Calculated properties

HfZrO4 in Pc, Au on Hf's site, an ordered alloy, in its lowest form at each charge by HSE06 (remark: not checked against measurements) -> relaxation volume in charge state 0 1.4 Å³
zinc blende Si₀.₅Ge₀.₅, H-B pair (Hᵢ–B_Ge), chemically ordered alloy, most stable configuration at every charge state by HSE06 (remark: not checked against measurements) -> relaxation volume in charge state 0 -10.1 Å³, formation energy sensitivity to equibiaxial tensile strain in the (001) plane for the defect with charge 0, ∂E_form/∂ε 70 meV/%, lowest slope of formation energy vs. tensile strain among defect orientations, uniaxial stress along [110], charge 0 12 meV/%, maximum ∂E_form/∂ε over orientations, uniaxial tension along [110] with lateral relaxation, charge state 0 55 meV/%
β-Ga₂O₃, Sn atom occupying a Ga lattice site (Sn_Ga), lowest-energy configuration for each charge state by HSE06 (remark: not checked against measurements) -> trace of the relaxation volume tensor for q = +1, E_F at the VBM 6.2 Å³, ΔV_rel (q = +1, E_F = E_C) 13.6 Å³, linear strain dependence of the formation energy under in-plane biaxial tension on (001), defect charge +1, Fermi level pinned at the valence band edge -100 meV/%, dE^f/dε under [100] uniaxial tension, charge state +1, E_F = E_V -15 meV/%
cubic Nb in Im-3m, No. 229, N interstitial (Nᵢ), most stable position, N coordination: 6 Nb by r2SCAN (remark: rough, from a coarse k-mesh) -> relaxation volume 7.3 Å³
Si-I, Sn-Al pair (Sn_Si–Al_Si), lowest-energy configuration for each charge state by r2SCAN (remark: the pair may not be bound) -> trace of the relaxation volume tensor for q = -1, E_F at the VBM 16.5 Å³, ΔV_rel (q = -1, E_F = E_C) 19.4 Å³, linear strain dependence of the formation energy under in-plane biaxial tension on (001), defect charge -1, Fermi level pinned at the valence band edge -127 meV/%, strain sensitivity of the defect formation energy under [110] uniaxial tensile stress, signed minimum over orientations (q = -1, Fermi level at VBM) -62 meV/%, max ∂E_form/∂ε for [110] uniaxial stress, tension positive, maximum taken over orientations, charge state q = -1, ε_F = VBM -57 meV/%
zinc blende AlAs, C atom occupying an As lattice site (C_As), lowest-energy configuration for each charge state by r2SCAN (remark: not checked against measurements) -> trace of the relaxation volume tensor for q = -1, E_F at the VBM -28.7 Å³, ΔV_rel (q = -1, E_F = E_C) -25.6 Å³, linear strain dependence of the formation energy under in-plane biaxial tension on (001), defect charge -1, Fermi level pinned at the valence band edge 142 meV/%, dE^f/dε under [110] uniaxial tension, charge state -1, E_F = E_V 70 meV/%
cubic GaP in F-43m, No. 216, Sb_P at the (111) intrinsic stacking fault, in the q = 0 charge state by r2SCAN (VASP) -> relaxation volume Ω_rel in the bulk-like region distant from the fault 14.3 Å³
cubic Al in Fm-3m, No. 225, W_Al at the (111) intrinsic stacking fault by r2SCAN (VASP) (remark: a relaxation didn't converge) -> relaxation volume Ω_rel in the bulk-like region distant from the fault -3.1 Å³
RuAl in Pm-3m, off-center O on Al's site by r2SCAN (remark: it's magnetic in only some functionals) -> relaxation volume V_rel calculated with a supercell of 216 lattice sites -0.2 Å³, d_min(defect–Al) 1.81 angstrom, off-centre displacement of the O defect atom from its site 1.43 angstrom, Bader charge of the O defect atom -1.24 e
body-centered cubic W, substitutional Mg (Mg_W) by RPBE (remark: the same calculation in PBEsol missed its lab check) -> relaxation volume 0.6 Å³, slope of the defect formation energy versus biaxial strain in the (110) plane (tensile positive) -13 meV/%, formation energy change per unit tensile strain under [100] uniaxial stress -5 meV/%
w-AlN, vacancy-Zr pair (V_N–Zr_Al), lowest-energy configuration for each charge state by r2SCAN (remark: not checked against measurements) -> trace of the relaxation volume tensor for q = -1, E_F at the VBM 7.4 Å³, ΔV_rel (q = -1, E_F = E_C) 0.7 Å³, linear strain dependence of the formation energy under in-plane biaxial tension on (001), defect charge -1, Fermi level pinned at the valence band edge -261 meV/%, strain sensitivity of the defect formation energy under [100] uniaxial tensile stress, signed minimum over orientations (q = -1, Fermi level at VBM) -126 meV/%, max ∂E_form/∂ε for [100] uniaxial stress, tension positive, maximum taken over orientations, charge state q = -1, ε_F = VBM -77 meV/%
cubic In₂O₃, F interstitial (Fᵢ), lowest-energy configuration for each charge state by HSEsol (remark: not checked against measurements) -> relaxation volume in charge state 0 7.7 Å³